First-principles data

According to transition-state theory on rev-vdW-DF2 on r2SCAN+rVV10 geometries, one H2O molecule on suspended single-layer h-BN with a tetravacancy (one N plus its three neighbors) whose 6 edge atoms are substituted with O (remark: not checked against measurements; rough, by a factor of ten or more; no tunnelling) has a log10 of the through-sheet barrier-crossing rate (s⁻¹ per pore, from the gas phase at 1 bar, 25 °C) of -6.0 and a log10 of the through-sheet barrier-crossing rate (s⁻¹ per pore, from the gas phase at 1 bar, 400 °C) of -0.1.

According to transition-state theory on HSE06-D3(BJ) on r2SCAN+rVV10 geometries, one HF molecule on free-standing graphene with a divacancy whose 4 rim atoms are replaced by O (remark: not checked against measurements; rough, by a factor of ten or more; no tunnelling) has a log10 of the through-sheet barrier-crossing rate (s⁻¹ per pore, from the gas phase at 1 bar, 25 °C) of -51.2 and a log10 of the through-sheet barrier-crossing rate (s⁻¹ per pore, from the gas phase at 1 bar, 400 °C) of -20.1.